thermal ALD of NiSi on Ni/Si-terminated NiSi(010) (axes b < a < c) from Ni(acac)2, then SiH3Cl, doses: 10 Pa for 2 s then 100 Pa for 10 s, with 5 s purges, acac: acetylacetonate by a mean-field microkinetic model on r2SCAN+rVV10//rev-vdW-DF2 (worse than guessing on published processes) (remark: this model missed its lab check; the precursor already loosens a ligand as it lands; the model has no sink for the precursor's carbon, so any that stays limits growth; saturation is unsure, as dense layers rebuild the surface; no growth of NiSi, with solid SiC favoured; that may be false, as this functional puts deposition too far uphill) → net Ni growth per cycle (300 °C) 0.00 atoms/nm², net Si growth per cycle (300 °C) 0.00 atoms/nm²
thermal ALD of Ni2Si on Ni-terminated δ-Ni2Si(100) (axes b < a < c) from Ni(iPr-amd)2, then SiH2I2, doses: 10 Pa for 2 s then 100 Pa for 10 s, with 5 s purges, iPr-amd: N,N'-diisopropylacetamidinate by a mean-field microkinetic model on optB88-vdW//rev-vdW-DF2 (worse than guessing on published processes) (remark: this model missed its lab check; growth from the precursor alone may be false; the model has no sink for the precursor's carbon, so any that stays limits growth; some by-products' volatility is assumed; saturation is unsure, as dense layers rebuild the surface; no growth of Ni2Si, with solid C favoured; that may be false, as this functional puts deposition too far uphill) → net Ni growth per cycle (100 °C) 0.074 atoms/nm², net Si growth per cycle (100 °C) 0.15 atoms/nm²